Simulation summary

| compound | system | theory | remark | result |
|---|---|---|---|---|
| Si vacancy near the SiO₂/4H-SiC(11-20) interface | 4-fold C-coordinated site in 4H-SiC, 6.8 Å away from interface 1 | HSE06 | one site in one model; this method missed its lab check | (-1/-2) charge transition level above the VBM of 4H-SiC 2.51 eV; ε(-1/-2) relative to the conduction band minimum of 4H-SiC, measured downward 0.63 eV; -1/-2 trap level above the valence band edge of amorphous SiO₂ 4.89 eV; E_CBM(a-SiO₂) − ε(-1/-2) 2.59 eV; (-2/-3) charge transition level above the VBM of 4H-SiC 2.86 eV; ε(-2/-3) relative to the conduction band minimum of 4H-SiC, measured downward 0.27 eV |
| interstitial O near the interface of Al2O3 on 4H-SiC(0001) | 0.4 Å into the amorphous Al2O3 from interface 2, the C face, (000-1), of 4H-SiC against Al2O3, bonded to 1 C + 2 Si at charge +2, bonded to 1 Al + 1 C at charge -2 | r2SCAN | one site in one model; includes a wider rearrangement of the stack; involves a charge that breaks a bond of the interface's own; not converged with the cell's size; the same calculation in HSE06 missed its lab check | (0/-2) charge transition level above the VBM of 4H-SiC 0.55 eV |